GeH(SiH₃)₂-SiH₃ + H₂SO₅ reaction in water (Ge–Si bond oxidation, cluster model of SiGe), 3 additional explicit water molecules, 1 M preassociated etchant, single-step oxidation by r²SCAN-D4/SMD//B3LYP-D4 (remark: this method missed its lab check; ωB97M-V's barriers for Ge and SiGe are far above those from measured etch rates) -> Δ‡G at 25 °C (greatest increase from the reactants or any preceding local minimum) 74.9 kJ/mol, lg(k/s⁻¹) per bond from Eyring theory at 25 °C and c(preassociated etchant) = 1 mol/L -0.3
aqueous F⁻/NH₄⁺ cleavage of the Ge–Ge bond in Ge(GeH₃)₂(OH)–GeH₃, a cluster model for germanium, associative alternative to the most favorable pathway found, 1 M etchant as a preformed complex, 3 added explicit waters by LC-ωPBE-D3(BJ)/SMD//B3LYP-D4 (remark: this method missed its lab check; rough, as a constrained structure stands in for a saddle; ωB97M-V's barriers for Ge and SiGe are far above those from measured etch rates) -> Δ‡G at 25 °C (greatest increase from the reactants or any preceding local minimum) 142.2 kJ/mol
Si(CH₃)(OH)₂–OSiH₃ + HF (aqueous Si–O cleavage, low-k organosilicate cluster model), plus 6 explicit H2O, etchant conc. 1 M, proceeding associatively by ωB97M-V/C-PCM//B3LYP-D4 (remark: this method missed its lab check) -> Δ‡G at 25 °C (greatest increase from the reactants or any preceding local minimum) 68.0 kJ/mol, log₁₀(k_TST/s⁻¹) per bond (25 °C, [etchant] = 1 M) 0.9
the aqueous cleavage of the W-O bond of WO2(OH)-OWO2OH (a cluster model of WO3) by oxalic acid, 3 further explicit waters, etchant at 1 mol/L, an alternative to the lowest path found, a path on which the metal first binds the new group by LC-ωPBE-D3(BJ)/SMD//B3LYP-D4 (remark: this method missed its lab check; rough, as a constrained structure stands in for a saddle; the metal has fewer neighbors than in many solids, so may react far more easily than its film; the metal may hold too few waters; ωB97M-V's barriers on metals are below measured ones; forms with a further bridge, which can be much lower, were left out) -> Δ‡G at 25 °C (greatest increase from the reactants or any preceding local minimum) 47.3 kJ/mol
reaction of H₃O⁺(aq) with the SiGe model cluster GeH(SiH₃)(OH)-SiH₃ that hydrolyzes the Ge–Si bond, dissociative (D) path, alternative to the lowest located, +3 explicit H2O, 1 M etchant by r²SCAN-D4/SMD//B3LYP-D4 (remark: this method missed its lab check; rough, as a constrained structure stands in for a saddle; probably too high, as the hydronium must stay beside the bond; ωB97M-V's barriers for Ge and SiGe are far above those from measured etch rates) -> Δ‡G at 25 °C (greatest increase from the reactants or any preceding local minimum) 182.4 kJ/mol
the aqueous cleavage of the Ti-O bond of Ti(OH)2F-OTi(OH)3 (a cluster model of TiO2) by HF2⁻, 3 further explicit waters, etchant at 1 mol/L, a path on which the metal first binds the new group by ωB97M-V/SMD//B3LYP-D4 (remark: this method missed its lab check; the metal has fewer neighbors than in many solids, so may react far more easily than its film; the metal may hold too few waters; ωB97M-V's barriers on metals are below measured ones; forms with a further bridge, which can be much lower, were left out) -> Δ‡G at 25 °C (greatest increase from the reactants or any preceding local minimum) 54.1 kJ/mol, log₁₀(k_TST/s⁻¹) per bond (25 °C, [etchant] = 1 M) 3.3
HF₂⁻-induced Si–Si cleavage of SiH₂(SiH₃)-SiH₃ in water (cluster model for Si), no further explicit waters, etchant at 1 mol/L, an alternative to the lowest path found, direct path with no adduct by ωB97M-V/C-PCM//B3LYP-D4 (remark: this method missed its lab check; with so few waters the barrier may be far off) -> Δ‡G at 25 °C (greatest increase from the reactants or any preceding local minimum) 75.1 kJ/mol
oxidative reaction between the ClO⁻ ion and the Si–H bond of Si(GeH₃)₃–H (model cluster for SiGe) in aqueous medium, explicit solvation by 3 further H2O, 1 mol/L etchant, a pathway other than the lowest identified, oxidation proceeding in one step by ωB97M-V/C-PCM//B3LYP-D4 (remark: this method missed its lab check; only the oxidant's O transfer was searched, and its Cl transfer may be much faster) -> Δ‡G at 25 °C (greatest increase from the reactants or any preceding local minimum) 91.9 kJ/mol
the aqueous cleavage of the Ti-O bond of TiF3-OTi(OH)3 (a cluster model of TiO2) by HF2⁻, 3 further explicit waters, etchant at 1 mol/L, an alternative to the lowest path found, a path on which the metal first binds the new group by ωB97M-V/SMD//B3LYP-D4 (remark: this method missed its lab check; the metal has fewer neighbors than in many solids, so may react far more easily than its film; the metal may hold too few waters; ωB97M-V's barriers on metals are below measured ones; forms with a further bridge, which can be much lower, were left out) -> Δ‡G at 25 °C (greatest increase from the reactants or any preceding local minimum) 74.8 kJ/mol
aqueous Ga-N scission with the HF/H₃O⁺ pair as the etchant (Ga(NH₂)₂(NH₃)-NHGa(NH₂)₂(NH₃) cluster for GaN), 1 M pre-complexed etchant, +3 explicit H2O, new metal-ligand bond forms first by LC-ωPBE-D3(BJ)/SMD//B3LYP-D4 (remark: this method missed its lab check; the metal has fewer neighbors than in many solids, so may react far more easily than its film; the metal may hold too few waters; ωB97M-V's barriers on metals are below measured ones; forms with a further bridge, which can be much lower, were left out) -> Δ‡G at 25 °C (greatest increase from the reactants or any preceding local minimum) 68.2 kJ/mol, lg(k/s⁻¹) per bond from Eyring theory at 25 °C and c(preassociated etchant) = 1 mol/L 0.8
OH⁻-induced splitting of Si(OSiH₃)(OH)₂-OSiH₃ (SiO₂ model cluster) at its Si–O bond under aqueous conditions, plus 2 explicit H2O, etchant conc. 1 M, proceeding associatively by LC-ωPBE-D3(BJ)/SMD//B3LYP-D4 (remark: this method missed its lab check) -> Δ‡G at 25 °C (greatest increase from the reactants or any preceding local minimum) 57.6 kJ/mol, log₁₀(k_TST/s⁻¹) per bond (25 °C, [etchant] = 1 M) 2.7
the aqueous cleavage of the Si-Si bond of Si(OH)F-Si on an edge of a ten-atom cage cut from silicon and capped with H, as on a (100) face (a cluster model of silicon) by acid hydrolysis with H3O⁺, 3 further explicit waters, etchant at 1 mol/L, a second alternative to the lowest path found, direct path with no adduct by LC-ωPBE-D3(BJ)/SMD//B3LYP-D4 (remark: this method missed its lab check; probably too high, as the hydronium must stay beside the bond) -> Δ‡G at 25 °C (greatest increase from the reactants or any preceding local minimum) 144.0 kJ/mol
scission of the B–O bond in the borosilicate glass model cluster BF₂-OSi(OH)₃ by aqueous H₂PO₄⁻, associative alternative to the lowest reaction path identified, at 1 M etchant with 3 more explicit waters by LC-ωPBE-D3(BJ)/SMD//B3LYP-D4 (remark: this method missed its lab check; rough, as a constrained structure stands in for a saddle) -> Δ‡G at 25 °C (greatest increase from the reactants or any preceding local minimum) 82.4 kJ/mol
HCl-mediated Ga–N bond scission in the GaN model cluster GaF₂(H₂O)-NHGa(OH)₂(H₂O) in water, 1 M pre-complexed etchant, +3 explicit H2O, new metal-ligand bond forms first by ωB97M-V/SMD//B3LYP-D4 (remark: this method missed its lab check; the metal has fewer neighbors than in many solids, so may react far more easily than its film; the metal may hold too few waters; ωB97M-V's barriers on metals are below measured ones; forms with a further bridge, which can be much lower, were left out) -> Δ‡G at 25 °C (greatest increase from the reactants or any preceding local minimum) 58.0 kJ/mol, lg(k/s⁻¹) per bond from Eyring theory at 25 °C and c(preassociated etchant) = 1 mol/L 2.6
HF-mediated Ta–O bond scission in the Ta₂O₅ model cluster TaO(OH)₂-OTaO(OH)₂ in water, with 2 extra explicit water molecules and 1 M etchant, route where the new group first attaches to the metal by PBE0-D3(BJ)/SMD//B3LYP-D4 (remark: this method missed its lab check; the vibrations don't confirm a saddle; the metal has fewer neighbors than in many solids, so may react far more easily than its film; the metal may hold too few waters; ωB97M-V's barriers on metals are below measured ones; forms with a further bridge, which can be much lower, were left out) -> Δ‡G at 25 °C (greatest increase from the reactants or any preceding local minimum) 62.1 kJ/mol, log₁₀(k_TST/s⁻¹) per bond (25 °C, [etchant] = 1 M) 1.9
H₃PO₄-promoted hydrolysis of the boron–nitrogen bond of B(NH₂)₂-NHB(NH₂)₂, a cluster model of BN, in water, associative alternative to the lowest reaction path identified, at 1 M etchant with 3 more explicit waters by LC-ωPBE-D3(BJ)/SMD//B3LYP-D4 (remark: this method missed its lab check) -> Δ‡G at 25 °C (greatest increase from the reactants or any preceding local minimum) 66.0 kJ/mol
H₃PO₄-mediated Si–N bond cleavage in the Si(NHSiH₃)₂(NH₂)-NH₂ cluster model of SiN_x in water, plus 3 explicit H2O, etchant conc. 1 M, proceeding associatively by PBE0-D3(BJ)/SMD//B3LYP-D4 (remark: this method missed its lab check; rough, as its top isn't a saddle; ωB97M-V's Si-N barriers are far below those from measured etch rates) -> Δ‡G at 25 °C (greatest increase from the reactants or any preceding local minimum) 24.6 kJ/mol, log₁₀(k_TST/s⁻¹) per bond (25 °C, [etchant] = 1 M) 8.5
Si-N cleavage by F⁻(aq) + NH₄⁺(aq) in Si(NH₂)₂(OH)-N(SiH₃)₂ (SiN cluster model), explicit solvation by 3 extra waters, 1 molar etchant in preassociated form, associative channel by ωB97M-V/SMD//B3LYP-D4 (remark: this method missed its lab check; probably overstates the barrier, as another protonated group would leave first; ωB97M-V's Si-N barriers are far below those from measured etch rates) -> Δ‡G at 25 °C (greatest increase from the reactants or any preceding local minimum) 74.6 kJ/mol, lg(k/s⁻¹) per bond from Eyring theory at 25 °C and c(preassociated etchant) = 1 mol/L -0.3
aqueous oxidation of the Si-As bond of SiH2(OH)-AsH2 (a cluster model of arsenic-doped silicon) by peracetic acid, 3 extra explicit H2O, [etchant] = 1 M, multistep oxidation, not the lowest path found by r²SCAN-D4/SMD//B3LYP-D4 (remark: this method missed its lab check) -> Δ‡G at 25 °C (greatest increase from the reactants or any preceding local minimum) 59.0 kJ/mol
SiF₃-PH₂ + H2O, Si-P bond cleavage in aqueous solution (cluster model of phosphorus-doped silicon), neat H₂O, associative path, 3 added explicit H₂O by PBE0-D3(BJ)/SMD//B3LYP-D4 (remark: this method missed its lab check) -> Δ‡G at 25 °C (greatest increase from the reactants or any preceding local minimum) 34.7 kJ/mol, per-bond log10 TST rate (rate in s⁻¹) in water alone at T = 25 °C 6.7
aqueous cleavage of the Si-O bond of Si-OH at a bridgehead of the cage Si(OSiH2O)3SiH (a cluster model of SiO2) by water, neat H₂O, associative path, 3 added explicit H₂O by r²SCAN-D4/SMD//B3LYP-D4 (remark: this method missed its lab check) -> Δ‡G at 25 °C (greatest increase from the reactants or any preceding local minimum) 74.3 kJ/mol, per-bond log10 TST rate (rate in s⁻¹) in water alone at T = 25 °C -0.2
Ga(OH)₂(H₂O)-PH₂ + H₂O₂ reaction in water (Ga–P bond oxidation, cluster model of GaP), cluster-continuum, 1 added explicit waters, etchant at 1 M, stepwise oxidative path by LC-ωPBE-D3(BJ)/SMD//B3LYP-D4 (remark: this method missed its lab check; B3LYP-D4 and ωB97M-V disagree, so the saddle may be misplaced; the metal has fewer neighbors than in many solids, so may react far more easily than its film; the metal may hold too few waters; ωB97M-V's barriers on metals are below measured ones) -> Δ‡G at 25 °C (greatest increase from the reactants or any preceding local minimum) 120.5 kJ/mol, log₁₀(k_TST/s⁻¹) per bond (25 °C, [etchant] = 1 M) -8.3
HF₂⁻/NH₄⁺ attack on the Si–N bond of Si(OSiH₃)₃–NHSiH₃ (SiON cluster model) in water, explicit solvation by 3 extra waters, 1 molar etchant in preassociated form, associative channel by r²SCAN-D4/SMD//B3LYP-D4 (remark: this method missed its lab check; ωB97M-V's Si-N barriers are far below those from measured etch rates) -> Δ‡G at 25 °C (greatest increase from the reactants or any preceding local minimum) 45.6 kJ/mol, lg(k/s⁻¹) per bond from Eyring theory at 25 °C and c(preassociated etchant) = 1 mol/L 4.8
H₃PO₄-mediated Si–O bond scission in the SiO₂ model cluster Si(OSiH₃)F₂-OSiH₃ in water, associative alternative to the lowest reaction path identified, at 1 M etchant with 2 more explicit waters by PBE0-D3(BJ)/SMD//B3LYP-D4 (remark: this method missed its lab check) -> Δ‡G at 25 °C (greatest increase from the reactants or any preceding local minimum) 61.4 kJ/mol
NH₂O⁻-induced Si–Si cleavage of Si(SiH₃)₂F-SiH₃ in water (cluster model for Si), plus 3 explicit H2O, etchant conc. 1 M, proceeding associatively by ωB97M-V/SMD//B3LYP-D4 (remark: this method missed its lab check; rough, as its top isn't a saddle) -> ΔG‡(25 °C, largest rise from reactants or any earlier minimum, incl. off-path) 72.1 kJ/mol, log₁₀(k_TST/s⁻¹) per bond (25 °C, [etchant] = 1 M) 0.2, log10 of the bimolecular Eyring rate constant per bond (L mol⁻¹ s⁻¹, 25 °C, dilute limit) 8.0
aqueous cleavage of the Zn-O bond of Zn(OH)(H2O)2-OZn(OH)(H2O)2 (a cluster model of an oxide of In, Ga, Zn or Sn, such as IGZO or ITO) by two HF, 1 M pre-complexed etchant, +3 explicit H2O, new metal-ligand bond forms first by ωB97M-V/C-PCM//B3LYP-D4 (remark: this method missed its lab check; the metal has fewer neighbors than in many solids, so may react far more easily than its film; the metal may hold too few waters; ωB97M-V's barriers on metals are below measured ones; forms with a further bridge, which can be much lower, were left out) -> Δ‡G at 25 °C (greatest increase from the reactants or any preceding local minimum) 47.7 kJ/mol, lg(k/s⁻¹) per bond from Eyring theory at 25 °C and c(preassociated etchant) = 1 mol/L 4.4
the aqueous cleavage of the Si-O bond of Si(OSiH3)(OH)2-OH (a cluster model of SiO2) by HF with HCl, 3 further explicit waters, etchant at 1 mol/L, its parts already together, associative path by PBE0-D3(BJ)/SMD//B3LYP-D4 (remark: this method missed its lab check) -> Δ‡G at 25 °C (greatest increase from the reactants or any preceding local minimum) 60.6 kJ/mol, lg(k/s⁻¹) per bond from Eyring theory at 25 °C and c(preassociated etchant) = 1 mol/L 2.2
Si–N bond-breaking reaction of Si(NH₂)₂(OH)-N(SiH₃)₂ (a cluster representing silicon nitride) with HF and HCl in water, explicit solvation by 3 extra waters, 1 molar etchant in preassociated form, associative channel by r²SCAN-D4/SMD//B3LYP-D4 (remark: this method missed its lab check; probably overstates the barrier, as another protonated group would leave first; ωB97M-V's Si-N barriers are far below those from measured etch rates) -> Δ‡G at 25 °C (greatest increase from the reactants or any preceding local minimum) 51.8 kJ/mol, lg(k/s⁻¹) per bond from Eyring theory at 25 °C and c(preassociated etchant) = 1 mol/L 3.7
Si(SiH₃)F₂-SiH₃ + HO₂⁻ (aqueous Si–Si cleavage, O–O bond retained, Si cluster model), plus 3 explicit H2O, etchant conc. 1 M, proceeding associatively by LC-ωPBE-D3(BJ)/SMD//B3LYP-D4 (remark: this method missed its lab check; another of the molecules may react from a side branch more easily) -> Δ‡G at 25 °C (greatest increase from the reactants or any preceding local minimum) 69.1 kJ/mol, log₁₀(k_TST/s⁻¹) per bond (25 °C, [etchant] = 1 M) 0.7
aqueous-phase hydrolysis of the Si-O linkage by water in the Si(OH)₂F-OSi(OH)₃ cluster representing SiO₂, 1 further explicit water, in pure water, an alternative to the lowest path found, associative path by ωB97M-V/C-PCM//B3LYP-D4 (remark: this method missed its lab check) -> Δ‡G at 25 °C (greatest increase from the reactants or any preceding local minimum) 85.6 kJ/mol
In–O bond cleavage in InCl₂(H₂O)-OIn(OH)₂(H₂O) (a cluster model of In₂O₃) by H₂O₂ in aqueous solution with the reagent's O–O bond left intact, with 3 extra explicit water molecules and 1 M etchant, route where the new group first attaches to the metal by ωB97M-V/SMD//B3LYP-D4 (remark: this method missed its lab check; the metal has fewer neighbors than in many solids, so may react far more easily than its film; the metal may hold too few waters; ωB97M-V's barriers on metals are below measured ones; forms with a further bridge, which can be much lower, were left out) -> Δ‡G at 25 °C (greatest increase from the reactants or any preceding local minimum) 37.7 kJ/mol, log₁₀(k_TST/s⁻¹) per bond (25 °C, [etchant] = 1 M) 6.2
aqueous cleavage of the Si-O bond of SiF-O at a bridgehead of the cage Si(OSiH2O)3SiH (a cluster model of SiO2) by F⁻, plus 3 explicit H2O, etchant conc. 1 M, proceeding associatively by ωB97M-V/C-PCM//B3LYP-D4 (remark: this method missed its lab check) -> Δ‡G at 25 °C (greatest increase from the reactants or any preceding local minimum) 48.2 kJ/mol, log₁₀(k_TST/s⁻¹) per bond (25 °C, [etchant] = 1 M) 4.4